{"compound": "Q³ α-cristobalite SiO2(101) surface (4.9 SiOH nm⁻²)", "system": "band of the bend of CH bonded to two C and Hf (the 4th highest in wavenumber of 5 such; 2 modes per cell) at the reacting site before the step O-Hf(C5H5)(OH)2* + H2O → O-Hf(OH)3* + CpH (earlier: HfCp(NMe2)3 binds at O-H and loses NMe2 as HNMe2, then H2O replaces the grafted group's NMe2 with OH, releasing HNMe2 (twice)), slab model with a cell area of 1.6 nm²", "method": "GGA-PBEsol", "remark": "not checked against measurements", "infrared intensity (per cell, field normal to the surface) [km/mol]": 1.0}